Simulation summary

RPBE on rescaled r²SCAN geometries run on cubic trinickel silicide (Pm3̄m), sulfur interstitial (Sᵢ), ground-state configuration, S adjacent to 6 Ni and 2 Si, for H₂S reacting to give dissolved S and free H₂ (remark: not checked against measurements; the small cell strains the interstitial, raising its energy) finished: solution energy without ZPE correction = 4.06 eV, dissolution energy with r2SCAN zero-point correction = 4.00 eV
r2SCAN run on hexagonal tantalum mononitride (P6̄2m), ruthenium interstitial (Ruᵢ) (remark: not checked against measurements; may not be converged with the cell's size) finished: dissolution energy of Ru, referenced to bulk Ru = 7.82 eV
RPBE on r²SCAN geometries run on cubic hafnium monocarbide (Fm3̄m), sodium interstitial (Naᵢ) (remark: not checked against measurements) finished: dissolution energy of Na, referenced to bulk Na = 8.94 eV
optB86b-vdW on r²SCAN geometries run on NbSi2 (P6222), interstitial Pt (remark: not checked against measurements) finished: dissolution energy of Pt, referenced to bulk Pt = 2.22 eV
r2SCAN run on orthorhombic titanium monosilicide (Pnma), indium-on-titanium substitution (InTi), chemical-potential range limited by precipitation of the pure elements or by vacancies forming spontaneously, without other compounds as competing phases (remark: not checked against measurements) finished: In impurity formation energy in the Ti-rich limit, referenced to bulk In = 4.28 eV, In impurity formation energy in the Si-rich limit, referenced to bulk In = 2.67 eV
PBEsol on r²SCAN geometries run on single interstitial Rh atom in a-Na₂Si₂O₅, -1 charge state, Fermi level at the middle of the gap, averaged over supercells using the most stable site in each (remark: not checked against measurements; a learned potential made the glass) finished: E_sol (ref. bulk Rh) = 4.02 eV, insertion energy relative to an isolated Rh atom = -2.65 eV
r2SCAN run on single Rh interstitial in low-density amorphous SiO₂, -1 charge state, Fermi level at the middle of the gap, averaged over supercells using the most stable site in each (remark: not checked against measurements; the glass is a bond-switching model) finished: E_sol (ref. bulk Rh) = 5.29 eV, insertion energy relative to an isolated Rh atom = -0.11 eV
r2SCAN run on cubic rhodium aluminide (Pm3̄m), gallium-on-rhodium substitution (GaRh) (remark: not checked against measurements) finished: solution energy of Ga relative to bulk Ga and bulk Rh = 3.40 eV